First-principles data

According to DD-r²SCAN, Mg on Si's site next to P on C's site in 4H-SiC (space group P63mc) (on the quasi-cubic site of C and the quasi-cubic site of Si, net spin 3 μB at charge +2 and 2 μB at charge +1) (remark: the spin is unsure; such values missed their lab check) has a vertical emission energy for radiative capture of an electron by the defect in charge state +2 of 2.86 eV and a vertical optical transition energy for hole ionization at q = +2 of 0.64 eV.
At the r2SCAN level, O-site N in ferroelectric orthorhombic HfO2 (O site with 4 Hf ligands, mean bond length 2.18 Å, net spin moment 0 μB when the charge is +5 and 1 μB when it is +4, metastable geometry at charge +4) (remark: it has rearranged away from the named sites; one charge is never the lowest (negative U); an unsure charge correction; a lower structure may be missing; such energies were too low in their lab check) shows a vertical emission energy for radiative capture of an electron by the defect in charge state +5 of 0.81 eV and a vertical optical transition energy for hole ionization at q = +5 of 4.12 eV.
According to DD-r²SCAN, a H interstitial paired with a Ga monovacancy in β-Ga2O3 (at the Ga site with 4 O neighbors (average distance 1.84 Å), spin moment 2 μB in the +2 charge state and 1 μB in the +1 charge state) (remark: the same atoms are lower as another defect; the host also self-traps holes; such values missed their lab check) has an E_em for hole capture at q = +1 (vertical, if radiative) of 0.20 eV and a vertical optical transition energy for hole ionization at q = +2 of 4.55 eV.
At the DD-r²SCAN level, a Hf monovacancy in ordered Hf0.5Zr0.5O2 (space group Pc) (net magnetization 1 μB (q = -3), 0 μB (q = -4)) (remark: one charge is never the lowest (negative U); the host also self-traps holes; such values missed their lab check) shows an E_em for hole capture at q = -4 (vertical, if radiative) of 0.67 eV and a vertical optical transition energy for hole ionization at q = -3 of 3.91 eV.